{"formula": "La3YAu4Si4", "sg": "C2/m", "xc": "DFT (r2SCAN)", "mean distance from the Si site to its 3 nearest neighbours [Å]": 2.506}
{"formula": "H6Si2Zn", "sg": "#14", "xc": "r2SCAN+D3(BJ)", "mean distance from the Si site to its 3 nearest neighbours [Å]": 1.495}
{"formula": "Si2Te5", "sg": "#12", "xc": "DFT (r2SCAN)", "mean distance from the Si site to its 3 nearest neighbours [Å]": 2.605}